Computed values

| formula | symmetry | case | measured | theory | remark | result |
|---|---|---|---|---|---|---|
| monoclinic AgSbBr4 | P2/m | free-standing 2D crystal, 2-layer stack | - | PBE+D3(BJ) | - | conduction-band effective mass 0.43 m_e |
| hexagonal hafnium zirconium niobium nitride (HfZr3Nb2N6) | P-6m2 | - | - | GGA-PBEsol | - | bulk modulus K 289 GPa |
| magnesium monoxide(1 1 0) surface | - | 4.5 Å thick layer | bulk MgO (magnesia, Fm-3m): band gap 7.8 eV | LDA | - | calculated minimum direct band gap 1.266 eV |
| monoclinic tantalum niobium oxide (TaNbO5) | Pm | biaxially strained by +2.4% in the ordered crystal's own (001) plane | - | GGA-PBE | - | calculated max. energy gap near EF 1.351 eV; calculated E_gap (HOMO-LUMO) 1.351 eV |
| Li3Al2GaO6 | C2/m | neutral Ga-on-Al antisite, 48-atom cell, from the pure elements | - | GGA-PBEsol | - | E_form 3.0 eV |
| monoclinic tin silicide (SnSi4) | Cm | neutral vacancy on the tin sublattice (site 1 of 2), in the silicon-rich limit, using a cell of 30 atoms | - | vdW-DF-C09 | doubtful: it includes the strain energy of another functional's geometry | E_form 3.4 eV |
| monoclinic indium gallium antimonide (InGa4Sb5) | Cm | - | - | r²SCAN+D3(BJ) | - | calculated max. energy gap near EF 0.288 eV; calculated E_gap (HOMO-LUMO) 0.288 eV |
| W2MoGe2Si4 | Fmm2 | neutral Ge-on-Si antisite (next to 4 Ge, 1 Mo, 1 Si and 4 W), 27-atom cell | - | optB86b-vdW | - | density of states within about 0.4 eV of the Fermi energy 0.165 states/eV per atom |
| orthorhombic TaWGe2Si2 | Amm2 | - | - | GGA-PBE | - | density of states within about 0.4 eV of the Fermi energy 0.268 states/eV per atom |
| trigonal hafnium tantalum carbide (HfTa2C3) | P-3m1 | (10-10) surface plane, 5.5 Å thick layer | - | GGA-PBEsol | - | work function φ 4.6 eV |
| ilmenite lithium metaniobate(0001) surface | - | 18.9 Å thick layer | bulk LiNbO3 (R3c): smallest direct gap 3.9 eV (single crystal, 298 K, direct transition) | HSE06@PBE | - | calculated minimum direct band gap 5.920 eV |
| ScIn2AlN4 | Cm | - | - | GGA-PBE | - | conduction-band effective mass 0.21 m_e |
| rhombohedral InSbSeTe2 | R3m | iodine incorporated on the tellurium sublattice (6-fold site), site fraction 1/14 | - | PBE+D3 | doubtful: it includes the strain energy of another functional's geometry | substitution energy -0.8 eV |
| monoclinic WMoS3Se | Cm | free-standing 2D crystal, 1 layer thick | - | PET-MAD-S 1.6 (machine-learned potential) | doubtful: it includes the strain energy of another functional's geometry | heat of formation -0.9 eV/atom |
| trigonal TaVSn2S6TeSe | P3m1 | - | - | rVV10 | - | cell volume per atom 23 Å^3/atom |
| triclinic Al3InP2Sb2 | P1 | neutral vacancy on the phosphorus sublattice (next to 2 Al and 2 In), supercell of 32 atoms | - | r²SCAN+D3(BJ) | doubtful | total magnetization of the cell 0.333 μB; maximum local spin moment 0.026 μB |
| half-Heusler YNiBi | F-43m | Se substituting for Bi, 1 in 8 | - | revPBE | doubtful: it includes the strain energy of another functional's geometry | substitution energy -0.1 eV |
| AgCuIn2S4 | I-4 | - | - | GGA-PBEsol | - | cell volume per atom 22 Å^3/atom |
| cubic Y-Cu-Er compound YCu2Er(1 1 0) surface | Fm-3m | 4.8 Å thick layer | - | GGA-PBE | - | total magnetic moment per atom 0.8 μB per atom |
| trigonal CuSi2P3 | P3m1 | - | - | PBE+D4 | - | calculated band gap 0.0 eV |
| CaZnF4 | Cmmm | (010) surface, 3.5 Å film | - | GGA-PBEsol | - | mean nearest-neighbour distance 2.095 angstrom; film thickness (nucleus to nucleus) 2.449 angstrom; minimum interatomic distance 2.074 angstrom |
| Zr-Al compound Zr3Al | - | (111) slab, ca. 8 Å thick, outermost aluminum exchanged for cadmium | - | PBE+rVV10L | - | work function φ 4.1 eV |
| rhombohedral gallium telluride (Ga7Te10) | R32 | neutral vacancy on the tellurium sublattice (site 3 of 5), supercell of 34 atoms | - | GGA-PBE | - | mean outward displacement of first-shell atoms from the defect site -0.424 angstrom; maximum atomic displacement in the host lattice 0.566 angstrom |
| monoclinic Pb4S3Te | C2/m | - | - | AM05 | - | calculated minimum direct band gap 0.582 eV |
| trigonal TiMoSeTe3 | P3m1 | - | - | rev-vdW-DF2 | - | density of states within about 0.4 eV of the Fermi energy 0.465 states/eV per atom |
| tetragonal lithium metaaluminate | P4_12_12 | neutral native aluminum interstitial, supercell of 32 atoms | - | BLYP | - | total magnetization of the cell 1 μB; maximum local spin moment 0.170 μB |
| orthorhombic aluminum indium gallium telluride (Al2InGaTe4) | I222 | - | - | GGA-PBEsol | - | mass density 5.694 g/cm^3; mean nearest-neighbour distance 2.844 angstrom; a-axis length 6.804 angstrom; unit cell dimension b 8.007 angstrom; lattice parameter c 8.017 angstrom; average nearest-neighbor distance around In (CN = 4) 2.816 angstrom |
| hexagonal tantalum niobium carbide (TaNb5C6) | P-6 | neutral vacancy on the niobium sublattice (site 2 of 4), 36-atom host supercell, chemical potentials taken from the elemental phases | - | r²SCAN+rVV10 | doubtful: it includes the strain energy of another functional's geometry | E_form 6.6 eV |
| cubic strontium difluoride(1 1 1) surface | Fm-3m | 13.2 Å thick layer | surface energy 0.43 J/m² (single crystal, (111) face, cleavage) | PET-MAD-S 1.6 (machine-learned potential) | - | E_surf 0.5 J/m² |
| tetragonal hafnium zirconium nitride (HfZr5N8) | I-4 | - | - | PET-OMat-S (machine-learned potential) | - | cell volume per atom 16 Å^3/atom |
| tetragonal ferrous selenide | P4/nmm | free-standing 2D crystal, 3-layer stack | - | rev-vdW-DF2 | doubtful | cleaving energy 0.4 J/m² |
| tetragonal hafnium tungsten chromium nitride (HfW2CrN2) | P4mm | (1 1 0) surface plane, 6.4 Å thick layer | - | GGA-PBEsol | doubtful | work function φ 3.6 eV |